When MgZr$_{2}$Au$_{3}$(110) surface (No. 123) (8.7 Å film) is calculated with r2SCAN, the work function is 3.89 eV.

We ran PBEsol on Y$_{5}$CuIn$_{4}$(110) surface (No. 123) (9.9 Å film) and found that its density of states within about 0.2 eV of the Fermi level is 0.785 states/eV per atom.

When Ba$_{3}$Ga$_{2}$ (No. 127) is calculated with HISS, the density of states within about 0.4 eV of the Fermi level is 0.911 states/eV per atom.

When the $\mathrm{Bi_{Sb}}$ defect in Sc$_{6}$SbS$_{4}$ (No. 11) (1 in 4) is calculated with r²SCAN+SOC (remark: doubtful: it includes the strain energy of another functional's geometry), the substitution energy is 0.77 eV.